DFT results

| formula | space group | system | functional | remark | result |
|---|---|---|---|---|---|
| LaGdO3 | No. 13 | - | GGA-PBEsol | - | hole effective mass (harmonic mean over directions) 2.277 m_e; isotropic shear modulus μ (Hill approximation) 45.81 GPa; Young's modulus (Voigt–Reuss–Hill average) 123.3 GPa; largest atomic spin magnetic moment 6.841 μ_B; Hill-averaged Poisson ratio 0.345; polycrystalline P-wave velocity 5.025 km/s |
| PF3 | No. 173 | under 4 GPa | r²SCAN+D3(BJ) | doubtful | hole effective mass (harmonic mean over directions) 5.582 m_e |
| ZnGa2SnO6 | No. 146 | uniaxial [11-20] strain of +1% | DFT-LDA | doubtful | hole effective mass (harmonic mean over directions) 1.990 m_e |
| CdZn5S6 | No. 146 | - | mBJ | - | hole effective mass (harmonic mean over directions) 0.670 m_e |
| ordered Mg0.5Zn0.5Se | No. 26 | - | LMBJ | - | hole effective mass (harmonic mean over directions) 0.610 m_e |
| KNbO3 | P4mm | +1% biaxial strain in the (110) plane | HSE06 hybrid DFT | doubtful | hole effective mass (harmonic mean over directions) 1.432 m_e |
| SrO2 | No. 15 | - | r2SCAN meta-GGA | doubtful: the differences between the cells may be largely numerical noise or rounding | hole effective mass (harmonic mean over directions) 1.829 m_e |
| In3GaAl2Sb5P | Cm | on the lattice of In3GaAl2As5P | r2SCAN meta-GGA | - | hole effective mass (harmonic mean over directions) 0.191 m_e; median optical transition energy 4.212 eV |
| ilmenite-type ZnSnO3 | No. 148 | uniaxial [0001] strain of -0.5% | DFT-LDA | - | hole effective mass (harmonic mean over directions) 2.103 m_e |
| ordered CaSn0.5Si0.5P2 | No. 82 | keeping the Cd2SnSiP4 lattice | r2SCAN meta-GGA | doubtful | hole effective mass (harmonic mean over directions) 1.578 m_e |
| K5AgO2Se | No. 123 | uniaxial [001] strain of +2% | DFT-LDA | - | hole effective mass (harmonic mean over directions) 2.220 m_e |
| Sr2CN2H2 | No. 164 | - | AM05 | - | hole effective mass (harmonic mean over directions) 1.241 m_e; c11 77.85 GPa; c12 26.62 GPa; c13 33.50 GPa; c33 95.85 GPa |
| C16H6S6 | C2/c | at 6 GPa | EV93 | - | hole effective mass (harmonic mean over directions) 0.968 m_e |
| HgCd6S7 | No. 160 | - | GGA-PBEsol | - | hole effective mass (harmonic mean over directions) 0.282 m_e |
| InBiTe | No. 62 | - | GGA-PBEsol | doubtful: the gap is so narrow that the bands may be inverted | hole effective mass (harmonic mean over directions) 0.340 m_e |
| C3H20N4O10 | No. 42 | under 2 GPa | PBEsol+D3 | doubtful | hole effective mass (harmonic mean over directions) 5.491 m_e |